Calculated properties

Calculations on CoCu (P4/mmm) with DFT (PBEsol) (remark: doubtful: the cell and its end members may not have kept one structure) yield an alloy formation energy referenced to the Fm-3m phases of copper and cobalt of 175.8 meV atom⁻¹.